DFT results

cubic Ni-Ga-Sn compound NiGaSn (space group F-43m) / r2SCAN / mean density of states in a window of roughly ±0.2 eV centred on EF: 0.320 states/eV per atom / average vF: 10.26 10⁵ m/s / Hill shear modulus: 44.46 GPa / Hill Young's modulus EH: 117.1 GPa / stiffness matrix element C11: 164.4 GPa / stiffness matrix element C12: 77.43 GPa
rhombohedral Ti-Ru-Ni compound Ti2Ru3Ni (space group R-3m) / PBEsol / mean density of states in a window of roughly ±0.2 eV centred on EF: 1.190 states/eV per atom / Hill shear modulus: 80.81 GPa / Hill Young's modulus EH: 217.8 GPa / stiffness matrix element C11: 355.8 GPa / stiffness matrix element C12: 228.2 GPa / stiffness matrix element C13: 148.8 GPa
tetragonal Mg2LiNS (space group P4/mmm) / WC / atomic volume: 13.5 A^3/atom
ZnIn3PTe2Se2 (space group P1) / r2SCAN / atomic volume: 29.8 A^3/atom
cubic Mg-Sc-Cu compound MgScCu4 (space group F-43m) / LDA / atomic volume: 13.7 A^3/atom
trigonal Al2In4P3Sb3 (space group P3m1), [11-20] axis strained uniaxially by -0.8% / PBEsol / computed band gap: 0.00 eV
Mg3In (space group P63/mmc), on the lattice of Ti3In / r2SCAN-L / mean density of states in a window of roughly ±0.2 eV centred on EF: 0.402 states/eV per atom
AuSn2 (space group Fm-3m) / r2SCAN / heat of formation: -0.03 eV/atom [observed: AuSn2 (ε, Pbca): formation enthalpy = -42.43 kJ/mol (273 K)]
SrMgSb (space group I4/mmm), at 4 GPa / r2SCAN / wavenumber of the lowest-lying optical phonon at the Brillouin zone centre (negative if imaginary): 69.71 cm-1
monoclinic strontium zirconium lead oxide Sr2ZrPbO6 (space group P2_1/c) / SevenNet-0 (machine-learned potential) / bulk modulus B0: 125 GPa
B2 ZnMn (space group Pm-3m) / r2SCAN (remark: without LO-TO splitting) / maximum zone-center phonon frequency (no LO-TO splitting): 218 cm-1
ZrV3C4 (space group Pm-3m) / r2SCAN / bulk modulus B0: 278 GPa